DFT results

## CrV₂S₄ [C2/m, #12]
HSE06 results
electron mass in the lightest direction: 0.90 m_e
electron mass in the heaviest direction: 1.6 m_e
electron density of states mass: 1.2 m_e
effective density of conduction states at 300 K: 3.5e+19 per cm³
hole mass: 0.84 m_e
hole mass in the lightest direction: 0.54 m_e

## Ba4Ir3O10 [P21/c]
HSE06 results
electron mass in the lightest direction: 1.6 m_e
electron mass in the heaviest direction: 24 m_e
electron density of states mass: 4.4 m_e
effective density of conduction states at 300 K: 2.3e+20 per cm³
hole mass: 2.2 m_e
hole mass in the lightest direction: 0.96 m_e

## BaYMn₂O₅ [P4/nmm, #129]
HSE06 results
electron mass in the lightest direction: 0.42 m_e
electron mass in the heaviest direction: 31 m_e
electron density of states mass: 1.3 m_e
effective density of conduction states at 300 K: 3.6e+19 per cm³
hole mass: 0.64 m_e
hole mass in the lightest direction: 0.42 m_e

## AgCuHgSnSe₄ [I-4, #82]
HSE06 + SOC results
electron mass in the lightest direction: 0.047 m_e
electron mass in the heaviest direction: 0.075 m_e
electron density of states mass: 0.045 m_e
effective density of conduction states at 300 K: 2.4e+17 per cm³
hole mass: 0.51 m_e
hole mass in the lightest direction: 0.44 m_e

## orthorhombic perovskite CaCoO3 [Pnma]
HSE06 results
electron mass in the lightest direction: 0.36 m_e
electron mass in the heaviest direction: 1.8 m_e
electron density of states mass: 0.77 m_e
effective density of conduction states at 300 K: 1.7e+19 per cm³
hole mass: 1.5 m_e
hole mass in the lightest direction: 1.0 m_e

## ZnMoN₂ [P6₃mc, #186]
HSE06 + SOC results
electron mass in the lightest direction: 0.29 m_e
electron mass in the heaviest direction: 0.60 m_e
electron density of states mass: 1.1 m_e
effective density of conduction states at 300 K: 3e+19 per cm³
hole mass: 0.55 m_e
hole mass in the lightest direction: 0.49 m_e

## chalcopyrite cadmium tin arsenide
HSE06 + SOC results
electron mass in the lightest direction: 0.024 m_e
electron mass in the heaviest direction: 0.031 m_e
electron density of states mass: 0.024 m_e
effective density of conduction states at 300 K: 9.1e+16 per cm³
hole mass: 0.34 m_e
hole mass in the lightest direction: 0.24 m_e
lab value: electron mass 0.02 m_e (chalcopyrite, magnetic susceptibility), hole mass 0.027 m_e (density-of-states, second valence band, transport)

## Ba2Ca2Bi2S [I4/mmm]
HSE06 + SOC results
electron mass in the lightest direction: 0.15 m_e
electron mass in the heaviest direction: 1.2 m_e
electron density of states mass: 0.27 m_e
effective density of conduction states at 300 K: 3.5e+18 per cm³
hole mass: 0.17 m_e
hole mass in the lightest direction: 0.12 m_e

## BiSbTe₃ [P2/m, #10]
HSE06 + SOC results
electron mass in the lightest direction: 0.10 m_e
electron mass in the heaviest direction: 0.98 m_e
electron density of states mass: 0.29 m_e
effective density of conduction states at 300 K: 3.9e+18 per cm³
hole mass: 0.15 m_e
hole mass in the lightest direction: 0.12 m_e
lab value: BiSbTe3 (R-3m): hole mass 0.14 m_e (single crystal, cyclotron mass, p-type metallic sample, Shubnikov-de Haas oscillations)

## Sr₂GdO₄ [Pbam, #55]
HSE06 results
electron mass in the lightest direction: 1.4 m_e
electron mass in the heaviest direction: 5.3 m_e
electron density of states mass: 2.4 m_e
effective density of conduction states at 300 K: 9.1e+19 per cm³
hole mass: 1.4 m_e
hole mass in the lightest direction: 0.52 m_e

## BiInS [C2/m, #12]
HSE06 + SOC results
electron mass in the lightest direction: 0.10 m_e
electron mass in the heaviest direction: 0.34 m_e
electron density of states mass: 0.23 m_e
effective density of conduction states at 300 K: 2.7e+18 per cm³
hole mass: 0.21 m_e
hole mass in the lightest direction: 0.090 m_e

## Cu₂GeTeSe₂ [Imm2, #44]
HSE06 + SOC results
electron mass in the lightest direction: 0.17 m_e
electron mass in the heaviest direction: 0.40 m_e
electron density of states mass: 0.46 m_e
effective density of conduction states at 300 K: 7.8e+18 per cm³
hole mass: 0.36 m_e
hole mass in the lightest direction: 0.19 m_e

## zinc germanium arsenide [P-4m2, #115]
HSE06 + SOC results
electron mass in the lightest direction: 0.13 m_e
electron mass in the heaviest direction: 0.16 m_e
electron density of states mass: 0.24 m_e
effective density of conduction states at 300 K: 2.9e+18 per cm³
hole mass: 0.31 m_e
hole mass in the lightest direction: 0.26 m_e
lab value: ZnGeAs2 (chalcopyrite, I-42d): hole mass 0.4 m_e

## 3R-tantalum disulfide
HSE06 results
electron mass in the lightest direction: 1.3 m_e
electron mass in the heaviest direction: 7.8 m_e
electron density of states mass: 3.6 m_e
effective density of conduction states at 300 K: 1.7e+20 per cm³
hole mass: 1.7 m_e
hole mass in the lightest direction: 1.3 m_e

## Sb4SiTe7 [P-3m1]
HSE06 + SOC results
electron mass in the lightest direction: 0.077 m_e
electron mass in the heaviest direction: 1.4 m_e
electron density of states mass: 0.14 m_e
effective density of conduction states at 300 K: 1.3e+18 per cm³
hole mass: 0.071 m_e
hole mass in the lightest direction: 0.050 m_e

## Ag₂CuAsSe₄ [I-4, #82]
HSE06 + SOC results
electron mass in the lightest direction: 0.068 m_e
electron mass in the heaviest direction: 0.094 m_e
electron density of states mass: 0.074 m_e
effective density of conduction states at 300 K: 5e+17 per cm³
hole mass: 0.39 m_e
hole mass in the lightest direction: 0.27 m_e

## Cu2HgSnTeS3 [Cm]
HSE06 + SOC results
electron mass in the lightest direction: 0.097 m_e
electron mass in the heaviest direction: 0.13 m_e
electron density of states mass: 0.10 m_e
effective density of conduction states at 300 K: 8.4e+17 per cm³
hole mass: 0.59 m_e
hole mass in the lightest direction: 0.29 m_e